DFT results

We ran r²SCAN+rVV10 on hexagonal titanium niobium tungsten selenide Ti2Nb7WSe16 (P-6m2, #187) and found that its ΔH_f is -1.09 eV atom⁻¹.
We ran r²SCAN+rVV10 on hexagonal silver aluminum phosphide Ag3AlP2 (P63/mmc, #194) and found that its ΔH_f is 0.11 eV atom⁻¹.
When tetragonal Mg3O2Se (I4/mmm, #139) is calculated with r²SCAN+rVV10, the ΔH_f is -2.42 eV atom⁻¹.
We ran r2SCAN meta-GGA on tetragonal Fe-Co-Ir-Pt compound FeCoIrPt (P4/mmm, #123) and found that its ΔH_f is -0.17 eV atom⁻¹.
We ran HSE06+D3 on triclinic titanium vanadium sulfide TiV2S7 (P-1, #2) and found that its ΔH_f is -1.05 eV atom⁻¹.
We ran r²SCAN+rVV10 on NaLi3Sr2S4 (P3m1) and found that its ΔH_f is -1.83 eV atom⁻¹.
We ran r2SCAN meta-GGA on AgScIr2O6 (Cmmm) and found that its ΔH_f is -1.20 eV atom⁻¹.
We ran r²SCAN+rVV10 on monoclinic tungsten aluminum arsenide WAl2As4 (P21, #4) and found that its ΔH_f is -0.30 eV atom⁻¹.
We ran r²SCAN+U+rVV10 on trigonal cobalt tin tungsten oxide CoSnWO6 (P-31c, #163) and found that its ΔH_f is -1.80 eV atom⁻¹.
We ran r²SCAN+rVV10 on ScCrTaO7 (P1) and found that its ΔH_f is -2.73 eV atom⁻¹.
When tetragonal Ni-Cu-Bi compound Ni2Cu3Bi3 (P4/mmm, #123) is calculated with r²SCAN+rVV10, the ΔH_f is 0.23 eV atom⁻¹.
We ran r²SCAN+U on SrGe2O5 (P43) and found that its ΔH_f is -2.35 eV atom⁻¹.
We ran r²SCAN+rVV10 on CaPbO3 (R3c) and found that its ΔH_f is -2.00 eV atom⁻¹.
In the lab, Sb2Se5Sn2 (phase not stated) shows a formation enthalpy of -338.6 kJ/mol (298 K, EMF). We ran optB86b-vdW on trigonal Sb2Se5Sn2 (P-3m1, #164) and found that its ΔH_f is -0.35 eV atom⁻¹.
When tetragonal yttrium mercury sulfide Y2HgS4 (I-4m2, #119) is calculated with r²SCAN+rVV10, the ΔH_f is -1.75 eV atom⁻¹.
We ran r2SCAN meta-GGA on trigonal yttrium titanium nitride Y2TiN2 (P-3m1, #164) and found that its ΔH_f is -1.39 eV atom⁻¹.
We ran r2SCAN meta-GGA on triclinic Cs2InK2LiSn3 (P1, #1) and found that its ΔH_f is -0.34 eV atom⁻¹.
We ran r²SCAN+rVV10 on monoclinic ruthenium silver phosphide Ru2AgP3 (Pm, #6) and found that its ΔH_f is -0.51 eV atom⁻¹.
In experiments on NaO3V (C2/c), the formation enthalpy is -1147 kJ/mol (monoclinic, 298 K). When alpha-NaO3V (C2/c, #15) is calculated with r2SCAN meta-GGA, the ΔH_f is -2.50 eV atom⁻¹.
We ran r²SCAN+rVV10 on tetragonal silver indium zirconium telluride AgInZrTe4 (P4/nmm, #129) and found that its ΔH_f is -0.42 eV atom⁻¹.
We ran r²SCAN+rVV10 on triclinic FMoS4V (P-1, #2) and found that its ΔH_f is -1.27 eV atom⁻¹.
We ran r²SCAN+U+rVV10 on orthorhombic sodium nickel oxide NaNi3O6 (Pmm2, #25) and found that its ΔH_f is -0.97 eV atom⁻¹.
We ran r²SCAN+D4 on ScZrPt2GeAs (P21/m) and found that its ΔH_f is -1.13 eV atom⁻¹.
When tetragonal Cd2STe (I-42d, #122) is calculated with r²SCAN+rVV10, the ΔH_f is -0.63 eV atom⁻¹.